First-principles data

r2SCAN predicts that Pd2Ta [Immm] (+3.6% equibiaxial strain in (001), other strain components zero) (remark: doubtful: the average over energy may be far from the value at the Fermi level itself, and can even change the other way) has a DOS within ~0.2 eV of E_F of 0.608 states/eV per atom.
vdW-DF gives AlAu [Pnma] a DOS within ~0.2 eV of E_F of 0.270 states/eV per atom.
r2SCAN gives SnZnCu2Se3Te [Cm] ((001) biaxial strain, ε = -1.2%) a DOS within ~0.2 eV of E_F of 0.037 states/eV per atom, a strain energy E_s of 1.601 meV per atom and a ⟨σ_∥⟩ (tension positive) of -0.889 GPa.
r2SCAN predicts that CrNb5 [Cmmm] (remark: doubtful: the average over energy may be far from the value at the Fermi level itself, and can even change the other way) has a DOS within ~0.2 eV of E_F of 1.214 states/eV per atom.
PBEsol predicts that Ba2SrCa [Pmmm] has a DOS within ~0.2 eV of E_F of 1.163 states/eV per atom, an average Fermi velocity of 3.066 10⁵ m/s, a Hill-averaged shear modulus G_H of 7.40 GPa, a polycrystalline Young's modulus (Hill) of 18.25 GPa, an unscreened plasma energy averaged over polarisation directions of 2.608 eV and a direction-averaged ρλ of 25.96 10⁻¹⁶ Ω m².
HSE06 gives Al4AsSbBi2 [P2/m] (at 1 GPa) a DOS within ~0.2 eV of E_F of 0.370 states/eV per atom.
HSE06 predicts that SnIr2Y [I4/mmm] has a DOS within ~0.2 eV of E_F of 0.182 states/eV per atom, an average Fermi velocity of 10.72 10⁵ m/s, a Hill-averaged shear modulus G_H of 84.99 GPa, a polycrystalline Young's modulus (Hill) of 219.9 GPa, a C11 of 259.8 GPa and a C12 of 143.5 GPa.
HISS predicts that ScAu2Zn [P4/mmm] has a DOS within ~0.2 eV of E_F of 0.350 states/eV per atom and an average Fermi velocity of 8.336 10⁵ m/s.
WC predicts that AlTi5C2 [P-6m2] has a DOS within ~0.2 eV of E_F of 0.470 states/eV per atom.
PBEsol predicts that SnIn [P4/mmm] (at p = 3 GPa) has a DOS within ~0.2 eV of E_F of 0.483 states/eV per atom and an average Fermi velocity of 12.10 10⁵ m/s.
PBEsol+SOC predicts that Co3IrNb2 [R-3m] has a DOS within ~0.2 eV of E_F of 1.553 states/eV per atom.
HISS gives NiCoMn2Y2Ge4 [C222] a DOS within ~0.2 eV of E_F of 0.183 states/eV per atom, a spin polarisation in the vicinity of the Fermi level of -10.56 % and a maximum atom-resolved spin moment of 4.224 μ_B.
BEEF-vdW predicts that YSrSi [I4/mmm] (same cell size and shape as SrYGa) has a DOS within ~0.2 eV of E_F of 0.794 states/eV per atom.
WC predicts that SnAu2Mg [Fm-3m] has a DOS within ~0.2 eV of E_F of 0.285 states/eV per atom and an average Fermi velocity of 11.14 10⁵ m/s.
PBEsol+SOC predicts that WFeMo8 [P-1] (remark: not the ground state) has a DOS within ~0.2 eV of E_F of 0.703 states/eV per atom, a maximum atom-resolved spin moment of 2.357 μ_B and a maximum absolute local orbital moment of 0.090 μ_B.
HSEsol gives Pt5Rh [C2/m] (+3.6% [100] uniaxial strain, lateral dimensions fixed) a DOS within ~0.2 eV of E_F of 1.307 states/eV per atom, a strain energy E_s of 20.75 meV per atom and a σ (uniaxial, tension positive) of 11.68 GPa.
HSE06 gives hexagonal close-packed Lu ((11-20) biaxial strain, ε = +2%) a DOS within ~0.2 eV of E_F of 1.611 states/eV per atom, an average Fermi velocity of 3.086 10⁵ m/s, a strain energy E_s of 5.066 meV per atom and a ⟨σ_∥⟩ (tension positive) of 1.358 GPa.
PBEsol predicts that HfSnSe4 [C2/m] (on the lattice of HfSnS4) has a DOS within ~0.2 eV of E_F of 0.222 states/eV per atom.
PBEsol gives InAg2 [Immm] a DOS within ~0.2 eV of E_F of 0.276 states/eV per atom, an unscreened plasma energy averaged over polarisation directions of 8.309 eV and a direction-averaged ρλ of 9.630 10⁻¹⁶ Ω m².
PBEsol predicts that AlCa3N3 [P4/mmm] has a DOS within ~0.2 eV of E_F of 0.373 states/eV per atom, a Hill-averaged shear modulus G_H of 43.38 GPa, a polycrystalline Young's modulus (Hill) of 110.1 GPa, a C11 of 145.0 GPa, a C12 of 37.46 GPa and a C13 of 50.51 GPa.
HISS gives MgNiY2 [P4/mmm] (same cell size and shape as Y2NiZn) a DOS within ~0.2 eV of E_F of 0.423 states/eV per atom.
HSE06 predicts that CdTi2 [I4/mmm] has a DOS within ~0.2 eV of E_F of 0.314 states/eV per atom and an average Fermi velocity of 3.545 10⁵ m/s.
PBEsol gives VRu2 [Immm] (on the lattice of VNi2) a DOS within ~0.2 eV of E_F of 1.094 states/eV per atom and an average Fermi velocity of 4.364 10⁵ m/s.
r2SCAN+rVV10 gives Bi2Ni [C2/m] a DOS within ~0.2 eV of E_F of 0.437 states/eV per atom.
r2SCAN gives eta-Sn4Au [Ccce] ((001) biaxial strain, ε = -0.8%) a DOS within ~0.2 eV of E_F of 0.398 states/eV per atom, a strain energy E_s of 1.169 meV per atom and a ⟨σ_∥⟩ (tension positive) of -0.927 GPa.
r2SCAN+SOC predicts that WTa2HfC4 [Pmm2] has a DOS within ~0.2 eV of E_F of 0.293 states/eV per atom.
PBEsol predicts that Ti3Te [Pm-3m] has a DOS within ~0.2 eV of E_F of 1.317 states/eV per atom, an unscreened plasma energy averaged over polarisation directions of 4.315 eV and a direction-averaged ρλ of 8.644 10⁻¹⁶ Ω m².
r2SCAN+SOC gives Pd2Re [Cmcm] (same cell size and shape as ReNi2) a DOS within ~0.2 eV of E_F of 0.549 states/eV per atom.
PBEsol gives AlAu2La [R-3m] a DOS within ~0.2 eV of E_F of 0.808 states/eV per atom, an average Fermi velocity of 4.469 10⁵ m/s, a Hill-averaged shear modulus G_H of 27.43 GPa, a polycrystalline Young's modulus (Hill) of 74.92 GPa, a C11 of 148.2 GPa and a C12 of 76.27 GPa.
r2SCAN gives PtGdZnGe2 [I-4m2] a DOS within ~0.2 eV of E_F of 0.211 states/eV per atom, a spin polarisation in the vicinity of the Fermi level of -12.63 % and a maximum atom-resolved spin moment of 7.121 μ_B.
r2SCAN+SOC gives V2ZrC2 [Immm] a DOS within ~0.2 eV of E_F of 0.365 states/eV per atom.
r2SCAN predicts that Li2ScSb [P4/mmm] has a DOS within ~0.2 eV of E_F of 0.282 states/eV per atom, an average Fermi velocity of 4.181 10⁵ m/s, an unscreened plasma energy averaged over polarisation directions of 2.739 eV, an unscreened plasma energy in the basal plane of 3.117 eV, a c-axis Drude plasma frequency of 1.752 eV and a direction-averaged ρλ of 31.00 10⁻¹⁶ Ω m².